{"formula": "protolytic elimination of HCl from HfCl₃I + HI to form HfCl₂I₂ in the gas phase", "xc": "ωB97M-V//ωB97X-D3(BJ)", "Eckart tunnelling factor κ at 100 °C for the highest TS": 1.2, "Eckart tunnelling factor κ at 200 °C for the highest TS": 1.1, "Eckart tunnelling factor κ at 300 °C for the highest TS": 1.1, "Eckart tunnelling factor κ at 400 °C for the highest TS": 1}
{"formula": "gas-phase reaction Ru(EtCp)(dmpd) + Si(NH2)4 → Ru(EtCp)(NH2) + Si(NH2)3(CH(C(CH2)(CH3))2)", "case": "second reactant: a molecular model of an amino group; surface modeled: silicon nitride; dmpd: 2,4-dimethylpentadienyl", "xc": "ωB97M-V//ωB97X-D3(BJ)", "remark": "another of the model's groups binds in the highest saddle, which may lie too low", "Eckart tunnelling factor κ at 100 °C for the highest TS": 1, "Eckart tunnelling factor κ at 200 °C for the highest TS": 1, "Eckart tunnelling factor κ at 300 °C for the highest TS": 1, "Eckart tunnelling factor κ at 400 °C for the highest TS": 1}
{"formula": "gas-phase reaction Ir(hfac)(CO)₂ + SiH₄ → IrH(SiH₃)(hfac)(CO)₂", "case": "hfac: hexafluoroacetylacetonate", "xc": "ωB97M-V//ωB97X-D3(BJ)", "Eckart tunnelling factor κ at 100 °C for the highest TS": 1, "Eckart tunnelling factor κ at 200 °C for the highest TS": 1, "Eckart tunnelling factor κ at 300 °C for the highest TS": 1, "Eckart tunnelling factor κ at 400 °C for the highest TS": 1}
{"formula": "the gas-phase silylation Mo((CH3)3CN)2Cl2 + Si2H6 → Mo((CH3)3CN)2(SiH3)Cl + SiH3Cl", "xc": "ωB97M-V//ωB97X-D3(BJ)", "Eckart tunnelling factor κ at 100 °C for the highest TS": 1, "Eckart tunnelling factor κ at 200 °C for the highest TS": 1, "Eckart tunnelling factor κ at 300 °C for the highest TS": 1, "Eckart tunnelling factor κ at 400 °C for the highest TS": 1}
{"formula": "gas-phase allyl–chloride exchange CpMo(CO)2(allyl) + SiCl₄ → CpMo(CO)2Cl + SiCl₃CH₂CHCH₂", "xc": "ωB97M-V//ωB97X-D3(BJ)", "Eckart tunnelling factor κ at 100 °C for the highest TS": 1, "Eckart tunnelling factor κ at 200 °C for the highest TS": 1, "Eckart tunnelling factor κ at 300 °C for the highest TS": 1, "Eckart tunnelling factor κ at 400 °C for the highest TS": 1}
{"formula": "gas-phase ligand exchange Pt(CH3)3Cp + Al(CH3)3 → Pt(CH3)4 + Al(CH3)2Cp", "xc": "ωB97M-V//ωB97X-D3(BJ)", "Eckart tunnelling factor κ at 100 °C for the highest TS": 1, "Eckart tunnelling factor κ at 200 °C for the highest TS": 1, "Eckart tunnelling factor κ at 300 °C for the highest TS": 1, "Eckart tunnelling factor κ at 400 °C for the highest TS": 1}
{"formula": "gas-phase silylation ScCp2Cl + Si2H6 → Sc(SiH3)Cp2 + SiH3Cl", "xc": "ωB97M-V//ωB97X-D3(BJ)", "Eckart tunnelling factor κ at 100 °C for the highest TS": 1, "Eckart tunnelling factor κ at 200 °C for the highest TS": 1, "Eckart tunnelling factor κ at 300 °C for the highest TS": 1, "Eckart tunnelling factor κ at 400 °C for the highest TS": 1}
{"formula": "gas-phase NiCl₂ + HN(CH₃)₂ ⟶ Ni(N(CH₃)₂)Cl + HCl", "xc": "ωB97M-V//ωB97X-D3(BJ)", "Eckart tunnelling factor κ at 100 °C for the highest TS": 1, "Eckart tunnelling factor κ at 200 °C for the highest TS": 1, "Eckart tunnelling factor κ at 300 °C for the highest TS": 1, "Eckart tunnelling factor κ at 400 °C for the highest TS": 1}
{"formula": "the gas-phase protolysis Sn(CH3)4 + HBr → Sn(CH3)3Br + CH4", "xc": "ωB97M-V//ωB97X-D3(BJ)", "Eckart tunnelling factor κ at 100 °C for the highest TS": 2.2, "Eckart tunnelling factor κ at 200 °C for the highest TS": 1.6, "Eckart tunnelling factor κ at 300 °C for the highest TS": 1.4, "Eckart tunnelling factor κ at 400 °C for the highest TS": 1.3}
{"formula": "gas-phase protolysis TiCpCl3 + N2H4 → Ti(NH2NH)Cl3 + CpH", "xc": "ωB97M-V//ωB97X-D3(BJ)", "Eckart tunnelling factor κ at 100 °C for the highest TS": 3.6, "Eckart tunnelling factor κ at 200 °C for the highest TS": 2.1, "Eckart tunnelling factor κ at 300 °C for the highest TS": 1.6, "Eckart tunnelling factor κ at 400 °C for the highest TS": 1.4}
{"formula": "gas-phase reaction Ru(cyclo[CHCHCHCHN])(EtCp) + Si(CH3)(OSiH3)3 → Ru(cyclo[CHCHCHCHN])(CH3) + Si(OSiH3)3(cyclo[C(CH2CH3)CHCHCHCH])", "case": "second reactant: a molecular model of a methyl; surface modeled: a low-k organosilicate", "xc": "ωB97M-V//ωB97X-D3(BJ)", "Eckart tunnelling factor κ at 100 °C for the highest TS": 1, "Eckart tunnelling factor κ at 200 °C for the highest TS": 1, "Eckart tunnelling factor κ at 300 °C for the highest TS": 1, "Eckart tunnelling factor κ at 400 °C for the highest TS": 1}
{"formula": "gas-phase abstraction from the aluminum complex Al(N(CH₃)₂)3 by CH₃, yielding Al(CH₃NCH₂)(N(CH₃)₂)2 and CH₄", "xc": "ωB97M-V//ωB97X-D3(BJ)", "Eckart tunnelling factor κ at 100 °C for the highest TS": 4.5, "Eckart tunnelling factor κ at 200 °C for the highest TS": 2.5, "Eckart tunnelling factor κ at 300 °C for the highest TS": 1.8, "Eckart tunnelling factor κ at 400 °C for the highest TS": 1.5}